Computed values

Crystal & Case & Functional & Remark & Result \\
\hline
amorphous HfO$_{2}$/amorphous Al$_{2}$O$_{3}$ heterostructure & Hf atom (bonded to 6 O at 2.00 to 2.44 Å and 1 Hf at 3.60 Å; 1.9 Å from the defect's centre; 3.7 Å into the amorphous HfO2 from the interface) at an O vacancy (charge 0; 4.1 Å into the amorphous HfO2 from the interface) in a stack & HSE06 ΔSCF & atoms' shifts narrowly missed their lab check; one small model of the interface; the frozen core made Hf's shifts 21% too large in test molecules & Hf 4f CLS vs. the same atom with the defect absent -0.88 eV \\
metal-insulator-metal stack of monoclinic (010) HfO$_{2}$ with (001) TiN electrodes and an additional oxygen dose of 3.7 × 10¹⁴ atoms/cm² & Hf atom (bonded to 6 O at 2.04 to 2.16 Å; 3.4 Å into the monoclinic HfO2(010) from the electrode's outer plane) in a stack & r2SCAN ΔSCF & atoms' shifts narrowly missed their lab check; one small model of the interface; a final state screened by an electron from the metal, up to 1 eV under the poorly screened one; the shift's zero is unsure by a few tenths of an eV; the frozen core made Hf's shifts 21% too large in test molecules & Hf 4f core-level shift with respect to the mean binding energy 3–5.5 Å from the metal in m-HfO$_{2}$(010) 0.04 eV \\